Simulation summary

Mn-doped Si (Fd-3m, 7.7×10²⁰ cm⁻³, 1.56 at.% substitutional Mn) (ordered doping, neutral -43m-symmetry centers, lattice parameters constrained to undoped r2SCAN values, excluding spin-orbit coupling) was studied in TASK on r2SCAN geometries (remark: not checked against measurements; its carriers are neither clearly free nor bound; the valence band edge is ill-defined), where its computed centroid of the majority-spin Mn d-derived in-gap level, measured from the valence band maximum equals 0.15 eV, its computed E_d,min − E_V for the majority-spin Mn d level in the gap equals -0.09 eV, its computed E_top(Mn d, majority spin, in gap) − E_VBM equals 0.47 eV, its filling of the majority-spin manganese d level in the gap equals 66 % and its Mn-projected weight of the spin-majority Mn d gap state equals 28 %.